compound  symmetry  measured  theory  result
Ge5Te2  P-4m2  -  r²SCAN+rVV10  crystal density 5.41 g/cm3; energy relative to the most stable decomposition products 60 meV per atom; cohesive energy per atom 3.60 eV/atom; DOS at the Fermi level 0.11 per eV per atom
K$_{2}$Ti$_{3}$O$_{7}$  Aem2, no. 39  -  r²SCAN+rVV10  crystal density 2.25 g/cm3; energy relative to the most stable decomposition products 144 meV per atom; cohesive energy per atom 5.99 eV/atom
NaLiW2N2F8  P1  -  DFT-PBE  crystal density 4.51 g/cm3; energy relative to the most stable decomposition products 13 meV per atom; cohesive energy per atom 5.05 eV/atom
RbSn(CO3)F  Cm  -  DFT (r2SCAN)  crystal density 3.75 g/cm3; cohesive energy per atom 4.88 eV/atom
HgTaS$_{2}$  Pbcm, no. 57  -  r²SCAN+rVV10  crystal density 8.60 g/cm3; DOS at the Fermi level 0.442 per eV per atom
CaN$_{8}$  P4/mmm, no. 123  -  DFT (r2SCAN)  crystal density 1.24 g/cm3; energy relative to the most stable decomposition products 88 meV per atom; cohesive energy per atom 4.63 eV/atom; DOS at the Fermi level 0.49 per eV per atom
hexagonal lithium antimonide  P6$_{3}$/mmc, no. 194  density 2.96 g/cm³ (α, Na3As type, high-temperature modification)  DFT (r2SCAN)  crystal density 3.00 g/cm3; energy relative to the most stable decomposition products -84 meV per atom; cohesive energy per atom 2.56 eV/atom
SbAsS$_{3}$  Pna2$_{1}$, no. 33  SbAsS3 (getchellite, P21/c): density 3.92 g/cm³ (measured specific gravity)  r²SCAN+D4  crystal density 3.59 g/cm3
AlTiTaO$_{6}$  P312, no. 149  -  DFT (r2SCAN)  crystal density 6.46 g/cm3; energy relative to the most stable decomposition products 52 meV per atom; cohesive energy per atom 6.89 eV/atom
LaOsPO  P4/nmm, no. 129  -  DFT (r2SCAN)  crystal density 8.94 g/cm3; energy relative to the most stable decomposition products -99 meV per atom; DOS at the Fermi level 0.19 per eV per atom
mercury(II) tellurite (HgTeO$_{3}$)  Pnma, no. 62  HgTeO3 (phase not stated): density 7.66 g/cm³  DFT (r2SCAN)  crystal density 7.76 g/cm3; energy relative to the most stable decomposition products 30 meV per atom; cohesive energy per atom 3.06 eV/atom
ScVGe  P4/nmm, no. 129  -  DFT (r2SCAN)  crystal density 5.48 g/cm3; cohesive energy per atom 4.88 eV/atom; DOS at the Fermi level 0.477 per eV per atom
niobium oxytrichloride (NbOCl$_{3}$)  P-42$_{1}$m, no. 113  NbOCl3 (P42/mnm): density 3.05 g/cm³  r²SCAN+D4  crystal density 3.04 g/cm3; energy relative to the most stable decomposition products -21 meV per atom
Na$_{2}$LiAlF$_{6}$  Ibca, no. 73  -  r²SCAN+rVV10  crystal density 2.83 g/cm3; energy relative to the most stable decomposition products 65 meV per atom; cohesive energy per atom 4.70 eV/atom
CsLa5Te8  C2/m  -  r²SCAN+rVV10  crystal density 5.20 g/cm3; energy relative to the most stable decomposition products 93 meV per atom; cohesive energy per atom 4.75 eV/atom
TmTe$_{2}$  P4/nmm, no. 129  -  r²SCAN+rVV10  crystal density 8.39 g/cm3; energy relative to the most stable decomposition products 77 meV per atom; DOS at the Fermi level 0.15 per eV per atom
GaBiPo  R-3m, no. 166  -  r²SCAN+rVV10  crystal density 7.97 g/cm3; energy relative to the most stable decomposition products 30 meV per atom; cohesive energy per atom 2.81 eV/atom; DOS at the Fermi level 0.06 per eV per atom
CsIF$_{2}$  R-3m, no. 166  -  r²SCAN+rVV10  crystal density 3.96 g/cm3; energy relative to the most stable decomposition products 21 meV per atom; cohesive energy per atom 3.03 eV/atom
PbZnS$_{2}$  Pnma, no. 62  -  DFT (r2SCAN)  crystal density 5.86 g/cm3; energy relative to the most stable decomposition products 61 meV per atom; cohesive energy per atom 3.31 eV/atom
K2CaMgF6  Fm-3m  -  DFT (r2SCAN)  crystal density 2.90 g/cm3; energy relative to the most stable decomposition products 13 meV per atom; cohesive energy per atom 4.72 eV/atom
K$_{6}$HCl$_{3}$  P3m1, no. 156  -  r²SCAN+rVV10  crystal density 1.56 g/cm3; energy relative to the most stable decomposition products 33 meV per atom; cohesive energy per atom 2.58 eV/atom; DOS at the Fermi level 0.15 per eV per atom
Li$_{3}$Sc(BO$_{3}$)$_{2}$  P-3, no. 147  -  DFT (r2SCAN)  crystal density 2.68 g/cm3; energy relative to the most stable decomposition products 23 meV per atom; cohesive energy per atom 5.95 eV/atom
Li5NCl2  P-3m1  -  DFT (r2SCAN)  crystal density 1.81 g/cm3; energy relative to the most stable decomposition products 11 meV per atom
Pt3Bi2  P-6m2  -  r²SCAN+rVV10  crystal density 15.77 g/cm3; energy relative to the most stable decomposition products 251 meV per atom; cohesive energy per atom 4.66 eV/atom; DOS at the Fermi level 0.69 per eV per atom